Calculated properties

compound; method; distance to the nearest Ag atom at the step's foot [Å]; q_Bader at the step foot [e]; absolute Hirshfeld spin moment at the foot of the step [Bohr magnetons]
isolated silver adatom at an A step on Ag(111); r2SCAN+rVV10; 2.74; 0.00; 0.00